Simulation summary

With HISS, we obtain for substitutional N at the O site in low-density amorphous InGaZnO4 (ρ = 5.24 g/cm³) (at an O site originally bonded to Ga at 1.83 Å, Zn at 1.98 Å, In at 2.05 Å) (remark: a learned potential made the glass; not checked against measurements, and a related check on crystals missed; one site in one model) a charge-state transition level (+/−) under the CBM of 1.88 eV and a charge-state transition level (+/−) referenced to the VBM of 1.48 eV.
With r2SCAN + spin-orbit coupling, we obtain for LaAl4 in I4/mmm (r2SCAN structure) a Sharvin conductance per unit area through the (001) plane of 0.637 ×10¹⁵ S/m², a Sharvin conductance per unit area through the (100) plane of 0.521 ×10¹⁵ S/m², a Sharvin conductance per unit area through the (110) plane of 0.528 ×10¹⁵ S/m², a Sharvin conductance per unit area through the (101) plane of 0.531 ×10¹⁵ S/m² and a Sharvin conductance per unit area through the (111) plane of 0.533 ×10¹⁵ S/m².
Calculations on Sn-doped anatase TiO2 (1 Sn replacing Ti per 8 f.u.) ((001) film at -2% biaxial strain, space group P-42m) with DFT (LDA) (remark: not checked against measurements; its symmetry isn't settled) yield a strain energy with respect to the stress-free structure of 24.1 meV per formula unit and an average in-plane stress (tensile positive) of -5.6 GPa.
Calculations on Ru at an interstitial site in elemental silicon (Si) (charge -1, spin 1/2, about D2d symmetry, nucleus: Si with 4 Si at 2.31 to 2.35 Å, 4.75 Å from the atom with the most spin, mean of 4 alike) with hybrid DFT (HSE06) (remark: the isotropic part lacks core polarization) yield a ²⁹Si isotropic hf coupling (A_xx + A_yy + A_zz)/3 of 4.52 MHz and an A_dip(²⁹Si) (A∥ = A_iso + 2A_dip) of -0.08 MHz.